Calculated properties

1. (010)-oriented Hf2S3 surface (C2/m, no. 12), 15.9 Å film: HSE06 hybrid DFT work function 3.90 eV
2. LaGa4Al (Cmcm), (110) surface, 8.6 Å film: r2SCAN meta-GGA work function 3.31 eV
3. MgTaRh2 (I4/mmm), (100) surface, 8.4 Å film: HSE06 hybrid DFT work function 4.44 eV
4. (110)-oriented Sc3RhNi2 surface (P4/mmm, no. 123), 6.6 Å film: DFT-LDA work function 3.56 eV
5. Co2NiCu2 (R-3m), (10-11) surface, 6.4 Å film: r2SCAN meta-GGA work function 4.50 eV
6. (110)-oriented MgZr2Rh surface (P4mm, no. 99), 6.8 Å film: HSE06 hybrid DFT work function 3.83 eV
7. (11-20)-oriented Y2PtTe surface (R-3m, no. 166), 8.2 Å film: rMS-RPBEl work function 3.28 eV
8. (110)-oriented PdNiCu surface (I4mm, no. 107), 5.6 Å film: vdW-DF-cx work function 4.81 eV